(2×2)-O/Ru(0001) (0.25 ML, hcp hollow), surface Ru atom (bonded to O and 9 Ru, and to 2 Si of the adsorbate; 1.2 Å below the adsorbate-free surface's top heavy atom) beside reacted Si2H6 (split into 2 × SiH2 (on O and Ru) and 2 × H (on Ru)), areal coverage of 0.99 per square nanometer / RPBE ΔSCF on r²SCAN+rVV10 geometries (remark: its lab check passed, but had no case like this; other products may be lower) / core-level Ru 3d5/2 binding energy (from the Fermi level, calibrated to one measured line) 279.93 eV / core-level Ru 3d5/2 binding-energy shift (relative to the substrate's own line) -0.07 eV
bare RuAl(110), surface Ru atom (bonded to 6 Al and 4 Ru, and to C of the adsorbate; 0.1 Å above the adsorbate-free surface's top heavy atom; one of 2 alike) beside reacted CF2 (split into CF (on Ru) and F (on Al)), coverage 1.00 per nm² / PBEsol ΔSCF on r²SCAN+rVV10 geometries (remark: its lab check passed, but had no case like this; its calibration, in a metal, may not carry over; other products may be lower) / core-level Ru 3d5/2 binding energy (from the Fermi level, calibrated to one measured line) 279.09 eV